With SG4, we obtain for YInSe3 [R3m, #160] a calculated lowest direct bandgap of 0.628 eV.